Simulation summary

When grain boundary diffusion of C along the Σ3(112)[1-10] symmetric tilt boundary of fcc Ir is calculated with RPBE (remark: the same calculation in r2SCAN missed its lab check), the carbon interstitial migration energy in the [1-10] direction is 0.41 eV and the carbon interstitial migration energy in the [11-1] direction is 1.64 eV.